Simulation summary

Formula & Space group & Case & Theory & Remark & Result \\
\hline
amorphous oxide with a metal composition of In:Ga:Zn = 1:1:2 & - & O atom (bonded to 2 In and 2 Zn; 2.92 Å from the defect) at interstitial H (charge -1; as a hydroxyl; nearest metals Zn at 2.4 Å, Zn at 2.4 Å, Zn at 2.5 Å, Ga at 2.8 Å and In at 3.0 Å) & r2SCAN meta-GGA & such values missed their lab check; a learned potential made the glass; it may ionize in a larger cell; metals trap two of the electrons, and in HSE06 such forms are almost never as stable as charge +1 & nuclear quadrupole coupling constant C_Q of ¹⁷O 2.84 MHz; asymmetry η$_Q$ of the quadrupole coupling tensor 0.42 \\
amorphous oxide with a metal composition of In:Ga:Zn = 1:3:6 & - & O atom (bonded to 2 In, 1 Ga and 1 Zn at 1.87 to 2.50 Å), defect-free quenched configuration #4 & HSE06 on r²SCAN geometries & such values missed their lab check; a learned potential made the glass & nuclear quadrupole coupling constant C_Q of ¹⁷O -3.64 MHz \\
Sb substituting for Si at the coincidence interface of tetragonal WSi2(110) with Si-terminated 3C-SiC(111) & - & Γ = 1/0.71 atoms/nm², 4:9 interface supercell, twisted by 0.2°, SiC lattice strained -1.7% and -2.5% & r2SCAN meta-GGA & not checked against measurements; an idealized interface, with no sites tried inside the SiC & segregation energy at the most stable site, relative to a substitutional site in bulk WSi$_2$ (negative = favorable segregation) -1.71 eV \\
F$_5$Ta & No. 12 & - & r²SCAN+rVV10//rev-vdW-DF2 & has imaginary modes; on a k-mesh that can miss the band edges & theoretical E$_g$ 6.26 eV \\
polar orthorhombic (Pca21) Hf0.75Zr0.25O2 with uncompensated vacancies on 4.69% of the O sites & - & stress-free, one quasi-random Hf24Zr8O61 cell, uniform polarization reversal through the tetragonal structure & r²SCAN+rVV10 & - & mean anion shift relative to the cation sublattice 0.593 angstrom; mean effective charge of an anion over its switching displacement -2.02 e \\
aqueous species Mn(H$_2$PO$_4$)(H$_2$O)$_5$⁺ & - & octahedral, sextet, ligand bound by 1 phosphoryl O, protonated at phosphoryl O ×2; ligand, in any protonation state: phosphate & ωB97M-V/SMD//B3LYP-D4 with no outer waters & - & Wiberg bond order from Mn to the ligand's phosphoryl O 0.20; smallest WBI between Mn and a coordinated water molecule 0.14; greatest Mn–O$_w$ Wiberg index among the water ligands 0.15 \\
SiH2I adsorbed on Co/Si-terminated CoSi(100) & - & - & rev-vdW-DF2 & this method missed its lab check & ΔE$_f$ (vs. SiH$_4$(g), HI(g), H$_2$(g)) -2.73 eV \\
clean cobalt (0001) surface & - & reaction MoCl5 → MoCl4* + Cl* at a full inhibitor layer of 3-hexyne (bound by hexyne → C6H9* + ½ H2; 3.4 per nm²), surface cell area 1.47 nm² & optB88-vdW//r²SCAN+rVV10 & not checked against measurements; from a constrained structure, not a true saddle & transition-state energy relative to the separated reactants -1.17 eV \\
Zn(C$_5$H$_{14}$N$_2$)Cl$_2$ crystal (C$_5$H$_{14}$N$_2$: SMILES CN(C)CCCN) & - & molecular crystal, sp. gr. P21/c, Z(primitive) = 8 & PBE0-D4//rev-vdW-DF2 & the same calculation in rev-vdW-DF2 missed its lab check on differences between like compounds & static-lattice sublimation energy 142.1 kJ mol⁻¹; Δ$_{sub}$H at 298 K (approximated by static Δ$_{sub}$E − 2RT) 137.1 kJ mol⁻¹; static sublimation energy (D4 dispersion term only) 78.3 kJ mol⁻¹ \\
gaseous InMe(acac) & - & name: (acetylacetonato)(methyl)indium & binary-encounter-Bethe (BEB) theory on Hartree-Fock orbitals with an ωB97M-V threshold & not checked against measurements & Maxwellian-averaged ionization rate coefficient at an electron temperature of 2 eV 8.9e-16 m³/s; Maxwellian-averaged ionization rate coefficient at an electron temperature of 3 eV 5.1e-15 m³/s; Maxwellian-averaged ionization rate coefficient at an electron temperature of 5 eV 2.8e-14 m³/s; Maxwellian-averaged ionization rate coefficient at an electron temperature of 10 eV 1.4e-13 m³/s \\
reaction Ru(dmbd)(CO)3* → Ru(dmbd)(CO)2* + CO* on Ru(0001) precovered with 1.3 dmbd per nm² & - & 1.59 nm² cell, dmbd: 2,3-dimethylbutadiene & optB88-vdW//rev-vdW-DF2 & the same calculation in rev-vdW-DF2 missed its lab check on clean surfaces' barriers & transition-state energy relative to the gas-phase reactant -3.58 eV; change in transition-state energy from the clean surface, with both energies relative to the gas -0.22 eV \\
diamond-cubic Ge & - & hydrogen–carbon complex (H$_{i}$–C$_{Ge}$), at the measured lattice, charge -1, C3v symmetry, local vibrational mode: the highest of 4, mainly a stretch of C-H & r2SCAN meta-GGA & - & H→D isotope shift of the defect's harmonic vibrational frequency -778.2 cm⁻¹; ratio of harmonic wavenumbers before and after replacing the H atom in the defect with deuterium 1.364; harmonic isotope shift ν(¹³C) − ν(¹²C) for substitution of the defect C atom -8.1 cm⁻¹ \\
amorphous-phase In$_2$O$_3$ & - & In atom (bonded to 6 O; 3.90 Å from the defect) at interstitial H (charge -1; as a hydroxyl; nearest metals In at 2.6 Å, In at 2.7 Å, In at 3.0 Å, In at 3.1 Å and In at 3.2 Å) & r2SCAN meta-GGA & such values missed their lab check, which had only other elements; a learned potential made the glass; it may ionize in a larger cell; metals trap two of the electrons, and in HSE06 such forms are almost never as stable as charge +1; includes a lasting rearrangement of the glass & ¹¹⁵In C_Q 131 MHz; asymmetry η$_Q$ of the quadrupole coupling tensor 0.62 \\
Ca$_5$Ge$_3$ & No. 140 & DFT-r2SCAN optimised crystal structure & HSE06 + Boltzmann transport with a constant relaxation time & the same calculation in r2SCAN missed its lab check on Hall coefficients for a constant mean free path; the structure isn't fully relaxed; its Fermi surface is small, so slight doping could change this greatly; a component's sign depends on the scattering that is assumed & ordinary R$_H$ at 295 K (H ∥ a, low-field limit, negative if electron-like) -276 ×10⁻¹⁰ m³/C; low-field ordinary Hall coefficient R$_H$ at 295 K for B ∥ c -403 ×10⁻¹⁰ m³/C; ordinary R$_H$ at 295 K (low-field limit, directional average, negative if electron-like) -319 ×10⁻¹⁰ m³/C \\
amorphous Ta$_2$O$_5$ with 4.7 OH/nm² & - & reaction [C4H9S]* + HfCl4 → Cl* + [C4H9S]HfCl3 at a full inhibitor layer of butanethiol (bound by BuSH + OH* → C4H9S* + H2O; 3.1 per nm²), surface cell area 1.27 nm² & r²SCAN+rVV10 & not checked against measurements; a lower path may exist; from a constrained structure, not a true saddle; one patch of a glass that a learned potential made; the products lie above the transition state; the slab has a lower form; the top may be a constrained point on the way into the layer & transition-state energy relative to the separated reactants -0.36 eV \\
bare α-Al2O3(0001) & - & ordered monolayer of the phosphonic acid C4H11O3P (R-PO(OH)2 → RPO3H* + H*, R = butyl, H* on a surface anion) & BEEF-vdW on rev-vdW-DF2 geometries & not checked against measurements; a small difference, which magnifies errors; at one density or more, protons moved, so the layer isn't quite the equation's product; at one density or more, includes a rearrangement of the surface & incremental reaction energy per added molecule (2.56 → 3.41 nm⁻², negative if exothermic) -0.5 eV; incremental reaction energy per added molecule (3.41 → 5.11 nm⁻², negative if exothermic) -2.3 eV \\